Crystal, Space group, System, Functional, Remark, ⁷³Ge quadrupolar coupling constant [MHz], Electric field gradient asymmetry parameter, ∫(ρ↑ − ρ↓) dV over the atom's Voronoi cell [electrons], Integrated s spin density inside the atomic PAW sphere [electrons], Site-projected net spin of p character (PAW sphere) [electrons], d-projected spin magnetization within the atom's PAW sphere [electrons]
α-quartz GeO2, P3121, "N on O's site, charge +1, spin 1, about C1 symmetry, nucleus: Ge with 3 O at 1.71 to 1.72 Å and 1 N at 1.95 Å, 1.95 Å from the atom with the most spin", HSE06, "a lower, rearranged state exists", -62.8, 0.19, -0.005, -0.006, -0.017, 0.005